* atomic H adsorbed on Rh(211) precovered with 15.0 H per nm², 1.07 nm² cell: rev-vdW-DF2 shortest bond from adsorbate H to surface Rh 1.83 Å